{"formula": "monoclinic CaIrO4", "sg": "P2_1/c", "xc": "BEEF-vdW", "density of states within about 0.4 eV of the Fermi energy [states/eV per atom]": 0.635, "degree of spin polarisation around E_F [%]": 20.56, "highest spin magnetic moment among all atomic sites [μB]": 0.473}
{"formula": "Pt2Ni5", "sg": "C2/m", "case": "(001) surface, 5.7 Å film", "xc": "HSE06 hybrid DFT", "theoretical bandgap [eV]": 0.00}
{"formula": "monoclinic Sr3In4Ge2(110) surface", "sg": "C2/m", "case": "17.2 Å film", "xc": "DFT (PBEsol)", "workfunction [eV]": 3.46}
{"formula": "orthorhombic PdAg2(100) surface", "sg": "Pnma", "case": "11.5 Å film", "xc": "GAM", "density of states within about 0.2 eV of the Fermi energy [states/eV per atom]": 0.284}